Calculated properties

| crystal | symmetry | system | method | remark | result |
|---|---|---|---|---|---|
| amorphous-phase Ga2O3 | - | reaction Ga-O + H2S → Ga-SH + H-O of one molecule with one Ga-O bond, one bond chosen as representative, 2.01 Å long, coordination 6 O at the attacked Ga and 3 Ga at the leaving O, angles to the bond at that O 107° and 131° | r2SCAN+rVV10 | this method missed its lab check on reaction energies; a learned potential made the glass; other bonds change too; the search is unsure in glasses with a metal | change in Gibbs free energy on reaction at 1 bar per gaseous species and 25 °C 1.88 eV; change in Gibbs free energy on reaction at 1 bar per gaseous species and 400 °C 2.55 eV; change in Gibbs free energy on reaction at 1 bar per gaseous species and 900 °C 3.40 eV |
| interstitial O near the interface of amorphous HfO2 on amorphous InGaZnO4 | - | 1.1 Å into the amorphous InGaZnO4 from interface 1, bonded to 1 Hf + 1 O + 1 Zn at charge +2, bonded to 2 In + 1 Zn at charge -2 | hybrid DFT (HSE06) | one site in one model; a metastable level; includes a wider rearrangement of the stack; the defect moves or rebonds away from this site; this method missed its lab check; includes rebonding | unrelaxed trap level (+1 → 0, initial-state geometry) above the valence band top of amorphous InGaZnO4 2.94 eV; Franck-Condon relaxation energy in charge state 0 after the vertical transition from +1 1.78 eV; configuration-coordinate difference ΔQ between the +1 and 0 charge states 23.0 amu^½ Å |
| orthorhombic Hf0.5Zr0.5O2(100) film on an amorphous SiO2 substrate | - | O atom (bonded to 1 Si at 1.62 Å and 1 Hf at 2.11 Å with an angle of 100°; 4.8 Å from the defect's centre; 0.8 Å into the amorphous SiO2 from the interface) at an O vacancy with 2 La in place of Hf and Zr beside it (charge -2; 0.8 Å into the orthorhombic Hf0.5Zr0.5O2 from the interface) in a stack | hybrid DFT (HSE06) | one small model of the interface; the alloy is an ordered stand-in | IAO-derived net atomic charge q(O) in the ground state -0.86 e |
| AlN | - | Y-on-Al substitution neighboring an O-on-N substitution (Y_Al–O_N), charge 0, spin 1/2, about C1 symmetry, nucleus: Y with 4 N at 2.14 to 2.92 Å and 1 O at 2.22 Å, part of the defect, 2.99 Å from the atom with the most spin | r2SCAN on HSE06 geometries | this charge is never the stable one; the isotropic part lacks core polarization | isotropic HFCC of ⁸⁹Y -68.7 MHz; ⁸⁹Y uniaxial hyperfine constant (A∥ − a_iso)/2 -12.0 MHz |
| initially bare amorphous HfO2, then modified (added HBr: 0.8 per nm²) | - | recoil ejection of OH from the surface, kick along the outward normal to the group OH as a whole, which has 2 O-Hf bonds to the surface and whose O lies 1.17 Å below the highest atom, 1.19 nm² cell at 0 K | r2SCAN molecular dynamics | not checked against measurements; a weaker kick sends it skimming sideways, and might free it in the end; a learned potential made the glass; the threshold for a recoil of one of its atoms alone could be quite different | critical recoil energy 8.34 eV; recoil threshold in units of the frozen-atom removal energy 1.28 |
| the fourth transition state in the aqueous cleavage of the Hf-N bond of Hf(NH2)3-NHHf(NH2)3 (a cluster model of a nitrogen-rich nitride of Hf) by HF2⁻ | - | 3 further explicit waters, etchant at 1 mol/L, a path on which the metal first binds the new group; at this point: H transfer | B3LYP-D4/C-PCM | - | hafnium–nitrogen separation along the bond to the leaving group 2.445 Å; imaginary-mode frequency ν_i (magnitude) 852 cm⁻¹ |
| an adatom of Cl on the Se face on free-standing monolayer WSSe (Janus 2H) | - | - | hybrid DFT (HSE06) | not checked against measurements | binding energy of the free neutral atom to the sheet (positive if bound) 0.64 eV |
| α-cristobalite SiO2(101) with 4.9 single silanols per nm², after adding 2.5 HCl per nm² | - | one impact of a neutral 50 eV Ar atom, incident along the normal, aimed at a point 0.1 Å from the highest Si atom, on a line that passes 1.16 Å from H 0.5 Å above the top and 0.81 Å from O 0.1 Å below the top, slab at 0 K, depths below the host's highest atom, negative above it | r2SCAN molecular dynamics | one trajectory, not a mean | projectile kinetic energy E_k at time 22.9 fs 26.76 eV; projectile kinetic energy E_k at time 28.7 fs 20.41 eV; projectile kinetic energy E_k at time 75.3 fs 4.80 eV; projectile kinetic energy E_k at time 126.3 fs 2.36 eV; projectile kinetic energy E_k at time 180.5 fs 2.36 eV; projectile kinetic energy E_k at time 254.9 fs 2.34 eV |
| Hf at the Σ5 (210)[001] symmetric tilt grain boundary in fcc Cu | - | one solute atom per 0.86 nm² | DFT (r2SCAN) | not checked against measurements | solute energy at the most stable free-surface site on either side of the fracture, relative to substitutional solution in bulk Cu (negative = segregates) -0.36 eV |
| F at a subsurface interstitial site of Pd(111) | - | weakest-bound of 3 F_ads per cell (5.0 nm⁻²) taken to its lowest-energy site with depth between 2.15 and 4.3 Å, the rest remaining F_ads | rev-vdW-DF2 | a host atom moved far off its site | wavenumber ν̃ of the lowest of three localised fluorine vibrations in a static lattice 143 cm⁻¹; F vibrational frequency (second highest of three modes, frozen lattice) 157 cm⁻¹; vibrational wavenumber of F in the frozen host (highest of its three modes) 381 cm⁻¹ |
| antiferrodistortive SrTiO3 | - | Re-on-Ti substitution (Re_Ti), charge +2, spin 1/2, about C1 symmetry, nucleus: Ti with 6 O at 1.89 to 2.01 Å, 3.95 Å from the atom with the most spin | PBEsol on HSE06 geometries | some of the distortion may be the host's own | spin-up minus spin-down electron count in the atom's Voronoi cell 0.036 electrons |
| cubic BAs | - | Pt diffusing interstitially, path: the lowest for long-range travel, charge 0 | DFT (r2SCAN) | it may have changed its form; not checked against measurements | minimum hopping barrier among orientations at ε = +1% under uniaxial stress σ ∥ [110] 1.041 eV |
| amorphous GeSe | - | reaction Ge-Se + HF → Ge-F + H-Se of one molecule with one Ge-Se bond, at one 2.55 Å bond picked for a low transition state, with the attacked Ge bonded to 2 Se, and the leaving Se to 2 Ge at an angle of 107° to the bond, in the product | r2SCAN+rVV10 | a learned potential made the glass; the attacked bond doesn't fully break | r(Ge_attacked–Se_leaving) 2.74 Å; distance from the molecule-derived F to the attacked Ge site 1.88 Å; distance of the transferred hydrogen atom from the molecule's fluorine atom 2.59 Å; Se(leaving)–H(transferred) distance 1.49 Å |
| dissociation of adsorbed HI into adsorbed H and I on Ir(111) with 7.8 preadsorbed Cl atoms per nm² | - | cell cross-section 1.03 nm^2 | optB88-vdW//rev-vdW-DF2 | the same calculation in rev-vdW-DF2 missed its lab check on clean surfaces' barriers; the layer rearranges into a higher form than its reference, and a lower one may exist; the search may have missed a lower arrangement of the layer | energy barrier for the surface reaction from the adsorbed initial state 0.24 eV; activation energy of the reverse reaction from the separately adsorbed products 1.00 eV |
| 2H-MoSe2 | - | Bi-on-Se substitution (Bi_Se) | DD-RSH-CAM | - | shortest Bi–Mo separation, defect charge 0 2.82 Å; Bi displacement from the ideal lattice site, charge state 0 0.40 Å |
| theta-Al2O3 | - | Si-on-Al substitution (Si_Al), Cs geometry, charge q = +1 | HSE06 at r2SCAN's lattice | - | mean Si–O distance (defect Si to 4 O neighbours) 1.646 Å |
| bare Mo(110) | - | C atom (bonded to 2 H, N and C; one of 6 alike) of intact adsorbed Ta(NtBu)(NEt2)3, coverage 0.65 per nm² | RPBE ΔSCF on r2SCAN+rVV10 geometries | not checked against measurements | core-level C 1s binding-energy shift (relative to C bonded to 2 H, N and C in gaseous Ta(NtBu)(NEt2)3, a mean over 6 such atoms, after adding the adsorbate-free surface's work function) -0.86 eV |
| missing O atom with H added, near the boundary of amorphous Al2O3 on amorphous SiO2 | - | 0.5 angstroms inside the SiO2 (amorphous) from interface 1 | DFT (r2SCAN) | one site in one model; includes a wider rearrangement of the stack; not checked against measurements | binding energy of H relative to interstitial H at 4.3 Å into the amorphous SiO2, positive for bound, E_F at the a-Al2O3 CBM 0.85 eV |
| amorphous oxide with a metal composition of In:Ga:Zn = 2:1:3 | - | O atom (bonded to 2 In and 2 Zn; 2.57 Å from the defect) at an O vacancy holding one H (charge +1; as H on metal; the missing O was bonded to 3 In and 1 Zn; nearest metals In at 2.0 Å, Zn at 2.3 Å, In at 2.4 Å, In at 2.5 Å and Zn at 2.8 Å) | HSE06 on r2SCAN geometries | such values missed their lab check; a learned potential made the glass; the sign means little, as η is near 1 | ¹⁷O quadrupole coupling constant (C_Q) -2.02 MHz |
| MoSi2 | I4/mmm | Mo-on-Si antisite defect (Mo_Si) | PBEsol + dilute-defect thermodynamics | not checked against measurements; may not be converged with the cell's size | effective formation energy at 300 °C in the stoichiometric crystal 5.00 eV; effective formation energy at 300 °C with 0.2 at.% excess Mo 0.00 eV; effective formation energy at 300 °C with 0.2 at.% excess Si 8.57 eV |
| TiO2(101) (anatase, clean surface) | - | surface Ti atom (bonded to 5 O, and to I of the adsorbate; 0.8 Å below the adsorbate-free surface's top heavy atom; one of 2 alike) beside intact adsorbed SiH2I2, θ = 0.86 nm⁻² | PBEsol ΔSCF on r2SCAN+rVV10 geometries | its lab check passed, but had no case like this; at best metastable, as a reacted form is lower; less sure for a transition metal in a compound | Ti 2p3/2 core-level shift with respect to the substrate line -0.14 eV |
| free-standing (101) slab of tetragonal (P42/nmc) ZrO2 with 6 cation layers | - | indexed on a 3.6 × 3.6 × 5.2 Å cell, with 2 H2O taken up on each face, doped with 1 Ge for Zr per 45 Å² cell, dopants in the outermost cation layer | r2SCAN on r2SCAN+rVV10 geometries | not checked against measurements | energy to incorporate germanium from rutile-structured GeO2 while expelling monoclinic ZrO2 -0.087 eV per Ge |
| tetragonal (P42/nmc) Hf0.5Zr0.5O2 with Ba on 6.25% of the cation sites and compensating vacancies on 3.12% of the O sites | - | clamped to the polar phase's (001) plane at 0% biaxial strain, in its own lowest orientation, one quasi-random Hf15Zr15Ba2O62 cell | DFT (PBEsol) | not checked against measurements; the tetragonal cell is distorted, and is tetragonal only on average | average high-frequency dielectric constant ε_∞ 5.24 |
| a free-standing (010) film of 6 cation layers cut from polar orthorhombic (Pca21) Hf0.5Zr0.5O2 | - | polar axis c, Hf and Zr in alternate planes, 2×1 cell, bare, doped with 2 Gd for Hf and 1 O vacancy per 53 Å² cell, dopants in the middle layers | LDA on r2SCAN+rVV10 geometries | not checked against measurements; the doped film is only metastable; includes a rearrangement of a face | solution energy relative to bixbyite Gd2O3 and monoclinic HfO2 -0.241 eV per Gd; absolute value of the change in the vacuum potential jump on dopant incorporation 0.07 eV |
| initially clean Si(100)-p(2×2) with buckled dimers after adsorption of 10.2 I atoms per nm² | - | reaction I(g) → I(surface), 1.18 nm^2 surface supercell | rev-vdW-DF2//r2SCAN+rVV10 | r2SCAN+rVV10 missed its lab check on metals; a rebuilt layer, which a real surface needn't reach | average reaction energy from zero to this coverage -2.31 eV |
| BCl3 adsorption on TiN(111) carrying a complete F overlayer in the positions of the next N plane | - | adsorbed as the whole molecule, 1.08 per square nanometre | r2SCAN+rVV10 | an idealized termination | deformation energy of the substrate 0.00 eV; molecular deformation energy on adsorption 0.00 eV; interaction energy of the deformed adsorbate and surface -0.36 eV; nonlocal vdW term of the adsorption energy -0.28 eV; adsorption-induced change in zero-point energy 0.01 eV; highest adsorbate harmonic frequency 947 cm⁻¹ |
| bixbyite In2O3 | Ia-3 | Si-on-In substitution neighboring a Mo-on-In substitution (Si_In–Mo_In), charge +2, spin 1, on the In site with 6 O at a mean 2.19 Å and the In site with 6 O at a mean 2.19 Å, about C1 symmetry, nucleus: In with 6 O at 2.12 to 2.33 Å, 3.4 Å from the atom with the most spin | DD-PBE0 on HSE06 geometries | rough, as it's sensitive to the k-mesh; the isotropic part lacks core polarization | isotropic part of the ¹¹⁵In hyperfine interaction 56.0 MHz; anisotropic ¹¹⁵In hyperfine interaction constant b (A∥ = a + 2b) 1.02 MHz |
| gas-phase reaction Hf(N(CH3)2)3Cp + SiH(NH2)3 → HfH(N(CH3)2)3 + Si(NH2)3(cyclo[CHCHCHCHCH]) | - | second reactant: a molecular model of a hydride on nitride; surface modeled: silicon nitride | transition-state theory with Eckart tunneling on PBE0-D3(BJ)//ωB97X-D3(BJ) | not checked against measurements; another of the model's groups binds in the highest saddle, which may lie too low | log₁₀[k_∞(100 °C)/(cm³ molec⁻¹ s⁻¹)] -33.8; log₁₀[k_∞(200 °C)/(cm³ molec⁻¹ s⁻¹)] -30.3; log₁₀[k_∞(300 °C)/(cm³ molec⁻¹ s⁻¹)] -28.0; log₁₀[k_∞(400 °C)/(cm³ molec⁻¹ s⁻¹)] -26.3 |
| the aqueous cleavage of the Si-N bond of Si(NH2)3-NH2 (a cluster model of silicon nitride) by HF | - | no further explicit waters, etchant at 1 mol/L, associative path | DLPNO-CCSD(T)/CBS//B3LYP-D4 plus ωB97M-V/SMD solvation | this method missed its lab check; ωB97M-V's Si-N barriers are far below those from measured etch rates | Gibbs free energy barrier at 25 °C (largest rise from the reactants or any preceding minimum) 35.5 kJ mol⁻¹; log10 of the reaction rate per bond in 1/s from the Eyring equation at 25 °C with 1 M etchant 6.6 |
| SiF(SiH3)3 + S(O)2(OH)(OOH) → SiF(SiH3)2(OSiH3) + H2SO4 (in water) | - | in pure water, 1 M undissociated molecules, continuum solvation only | DLPNO-CCSD(T)/CBS//B3LYP-D4 plus ωB97M-V/SMD solvation | checked against only a few measurements | free energy of reaction ΔG_r (T = 25 °C) -546.5 kJ mol⁻¹ |
| reaction AlH(EtCp)* → AlH* + (EtCp)* on Al-terminated NiAl(100) | - | - | harmonic transition-state theory on rev-vdW-DF2 | this method missed its lab check on barriers; the barrier may be far too high, as the path may not begin at the reactant's lowest pose; no saddle, as the path falls straight to the products | log10 of the backward rate constant in site⁻¹ s⁻¹ at 300 °C and unit coverages 0.8 |
| an extra Ca atom in silicon-rich hydrogenated amorphous silicon nitride (SiN:H) with 13% H | - | Fermi level at mid-gap | HSE06 on r2SCAN geometries | not checked against measurements; the glass is a bond-switching model; no lower charge was tried | stable charge state q 0.00 e |